Simulation summary

low-density amorphous structure of InGaZnO4 at 5.53 grams per cubic centimetre, O atom (bonded to 2 In and 1 Ga; 3.78 Å from the defect) at an O vacancy holding one H (charge -1; as H on metal; the missing O was bonded to 4 In; nearest metals In at 1.9 Å, In at 2.0 Å, In at 2.5 Å, In at 2.7 Å and Ga at 3.6 Å); r²SCAN (remark: not checked against measurements; a learned potential made the glass; metals trap two of the electrons, and in HSE06 such forms are almost never as stable as charge +1; includes a lasting rearrangement of the glass; without the cell's charged background, about 0.2 eV higher per unit of positive charge; with the core hole its sign may differ); O 1s binding energy shift in the initial-state approximation, relative to the O mean in the pristine film: -0.10 eV; initial-state O 1s core-level binding energy shift relative to the same atom in the defect-free structure: -0.49 eV